transition-state theory on r²SCAN+rVV10 run on amorphous HfO2 with 6.7×10¹⁴ OH/cm², dimethylbis(methylcyclopentadienyl)hafnium adsorbed on a full inhibitor layer of aniline (bound by aniline + OH* → C6H6N* + H2O; 4.2 per nm²), 1.19 nm² cell (remark: not checked against measurements; crowded by its periodic images; one patch of a glass that a learned potential made; with estimated vibrations) finished: kB T² d ln k_des/dT for molecular desorption at 250 °C = 0.60 eV, log10 of the attempt frequency for molecular desorption in s⁻¹ at 250 °C = 18.4, log10[k_des,mol (s⁻¹)] at 150 °C = 11.2, log10[k_des,mol (s⁻¹)] at 250 °C = 12.6
transition-state theory on optB88-vdW//r²SCAN+rVV10 run on a-Si3N4 with 4.3 NH2/nm² and 4.3 NH/nm², bis(ethylcyclopentadienyl)ruthenium adsorbed on a full inhibitor layer of acetic acid (bound by AcOH + NH2* → C2H3O2* + NH3; 4.3 per nm²), less one molecule per cell,, 1.16 nm² cell (remark: not checked against measurements; one patch of a glass that a learned potential made; the slab has a lower form; with estimated vibrations) finished: kB T² d ln k_des/dT for molecular desorption at 250 °C = 1.04 eV, log10[k_des,mol (s⁻¹)] at 150 °C = 5.9, log10[k_des,mol (s⁻¹)] at 250 °C = 8.2, log10[k_des,mol (s⁻¹)] at 350 °C = 9.8
transition-state theory on r²SCAN+rVV10 run on clean (0001) facet of Ru, HfCl4 adsorbed on a full inhibitor layer of methanesulfonic acid (bound by MeSO3H → CH3SO3* + ½ H2; 5.7 per nm²), less one molecule per cell,, 1.57 nm² cell (remark: not checked against measurements; a better pose may have been missed; the inhibitors move aside, over an unknown barrier; with estimated vibrations) finished: kB T² d ln k_des/dT for molecular desorption at 250 °C = 1.31 eV, log10 of the attempt frequency for molecular desorption in s⁻¹ at 250 °C = 17.0, log10[k_des,mol (s⁻¹)] at 150 °C = 1.3, log10[k_des,mol (s⁻¹)] at 250 °C = 4.4, log10[k_des,mol (s⁻¹)] at 350 °C = 6.4
transition-state theory on r²SCAN+rVV10 run on amorphous SiO2 with 4.1 F per nm², aniline adsorbed, 1.45 nm² cell (remark: not checked against measurements; one patch of a glass that a learned potential made; the slab has a lower form) finished: kB T² d ln k_des/dT for molecular desorption at 250 °C = 0.59 eV, log10 of the attempt frequency for molecular desorption in s⁻¹ at 250 °C = 17.0, log10[k_des,mol (s⁻¹)] at 150 °C = 10.0, log10[k_des,mol (s⁻¹)] at 250 °C = 11.3, log10[k_des,mol (s⁻¹)] at 350 °C = 12.2, log10[k_des,mol (s⁻¹)] at 450 °C = 12.8
transition-state theory on rev-vdW-DF2//r²SCAN+rVV10 run on clean (111) facet of Cu, diethyl disulfide adsorbed, 0.88 nm² cell (remark: this method missed its lab check on desorption; crowded by its periodic images) finished: kB T² d ln k_des/dT for molecular desorption at 250 °C = 1.04 eV, log10[k_des,mol (s⁻¹)] at 150 °C = 4.7, log10[k_des,mol (s⁻¹)] at 250 °C = 7.1, log10[k_des,mol (s⁻¹)] at 350 °C = 8.7, log10[k_des,mol (s⁻¹)] at 450 °C = 9.8
transition-state theory on HSE06-D3(BJ)//r²SCAN+rVV10 run on a-Al2O3 surface covered with fluorine at 7.2 atoms/nm², MoO2Cl2 adsorbed on a full inhibitor layer of aniline (bound by aniline → aniline*; 0.9 per nm²), 1.11 nm² cell (remark: not checked against measurements; one patch of a glass that a learned potential made; the slab has a lower form; with estimated vibrations) finished: kB T² d ln k_des/dT for molecular desorption at 400 °C = 1.01 eV, log10[k_des,mol (s⁻¹)] at 250 °C = 7.4, log10[k_des,mol (s⁻¹)] at 400 °C = 9.6, log10[k_des,mol (s⁻¹)] at 550 °C = 11.0
transition-state theory on rev-vdW-DF2//r²SCAN+rVV10 run on clean (110) facet of W, bis(tert-butylimido)bis(dimethylamido)molybdenum adsorbed on a full inhibitor layer of trimethoxy(propyl)silane (bound by Si(nPr)(OMe)3 → SiC5H13O2* + CH2O* + ½ H2; 2.0 per nm²), less one molecule per cell,, 1.48 nm² cell (remark: not checked against measurements; the reference layer relaxed to a lower form; with estimated vibrations) finished: kB T² d ln k_des/dT for molecular desorption at 250 °C = 1.44 eV, log10[k_des,mol (s⁻¹)] at 150 °C = 6.4, log10[k_des,mol (s⁻¹)] at 250 °C = 9.7, log10[k_des,mol (s⁻¹)] at 350 °C = 11.9
transition-state theory on HSE06-D3(BJ)//r²SCAN+rVV10 run on model native oxide of Cu: Cu2O(100), bridging OH coverage 5.6 per nm², tetrakis(ethylmethylamido)hafnium adsorbed, 1.43 nm² cell (remark: not checked against measurements) finished: kB T² d ln k_des/dT for molecular desorption at 250 °C = 1.53 eV, log10[k_des,mol (s⁻¹)] at 150 °C = 3.5, log10[k_des,mol (s⁻¹)] at 250 °C = 7.0, log10[k_des,mol (s⁻¹)] at 350 °C = 9.3, log10[k_des,mol (s⁻¹)] at 450 °C = 11.0
transition-state theory on optB88-vdW//r²SCAN+rVV10 run on clean TiN(100), (1-ethyl-1,4-cyclohexadiene)(ethylbenzene)ruthenium adsorbed on a full inhibitor layer of aniline (bound by aniline → C6H6N* + ½ H2; 4.5 per nm²), less one molecule per cell,, 1.78 nm² cell (remark: not checked against measurements; its electronic state is in doubt; with estimated vibrations) finished: kB T² d ln k_des/dT for molecular desorption at 250 °C = 1.00 eV, log10[k_des,mol (s⁻¹)] at 150 °C = 7.2, log10[k_des,mol (s⁻¹)] at 250 °C = 9.5, log10[k_des,mol (s⁻¹)] at 350 °C = 11.0
transition-state theory on r²SCAN+rVV10 run on cobalt (0001) with 100% of its fcc hollows filled by adsorbed H, butanethiol adsorbed, 0.84 nm² cell (remark: not checked against measurements) finished: kB T² d ln k_des/dT for molecular desorption at 250 °C = 0.48 eV, log10 of the attempt frequency for molecular desorption in s⁻¹ at 250 °C = 16.7, log10[k_des,mol (s⁻¹)] at 150 °C = 10.9, log10[k_des,mol (s⁻¹)] at 250 °C = 12.0, log10[k_des,mol (s⁻¹)] at 350 °C = 12.7
transition-state theory on rev-vdW-DF2//r²SCAN+rVV10 run on bare Mo(110), MoO2Cl2 adsorbed on a full inhibitor layer of ethanethiol (bound by EtSH → C2H5S* + ½ H2; 5.9 per nm²), less one molecule per cell,, 1.54 nm² cell (remark: not checked against measurements; it binds more strongly between the inhibitors; the adsorbed precursor is ionized, so this holds only at about one per cell; with estimated vibrations) finished: kB T² d ln k_des/dT for molecular desorption at 400 °C = 0.74 eV, log10[k_des,mol (s⁻¹)] at 250 °C = 9.2, log10[k_des,mol (s⁻¹)] at 400 °C = 10.9, log10[k_des,mol (s⁻¹)] at 550 °C = 11.9
transition-state theory on r²SCAN+rVV10 run on OH-terminated a-MoO3 (4.1 OH/nm²) as a model for molybdenum native oxide, butanal adsorbed, 1.46 nm² cell (remark: not checked against measurements; one patch of a glass that a learned potential made) finished: kB T² d ln k_des/dT for molecular desorption at 250 °C = 0.94 eV, log10 of the attempt frequency for molecular desorption in s⁻¹ at 250 °C = 17.5, log10[k_des,mol (s⁻¹)] at 150 °C = 6.3, log10[k_des,mol (s⁻¹)] at 250 °C = 8.5, log10[k_des,mol (s⁻¹)] at 350 °C = 9.9, log10[k_des,mol (s⁻¹)] at 450 °C = 10.9
transition-state theory on r²SCAN+rVV10 run on amorphous TiO2 with 4.1×10¹⁴ OH/cm², H2 adsorbed on a full inhibitor layer of aniline (bound by aniline + OH* → C6H6N* + H2O; 2.7 per nm²), 1.46 nm² cell (remark: this method missed its lab check on layers' densities and losses; one patch of a glass that a learned potential made) finished: kB T² d ln k_des/dT for molecular desorption at 250 °C = 0.06 eV, log10 of the attempt frequency for molecular desorption in s⁻¹ at 250 °C = 13.2, log10[k_des,mol (s⁻¹)] at 150 °C = 12.5, log10[k_des,mol (s⁻¹)] at 250 °C = 12.6, log10[k_des,mol (s⁻¹)] at 350 °C = 12.7, log10[k_des,mol (s⁻¹)] at 450 °C = 12.8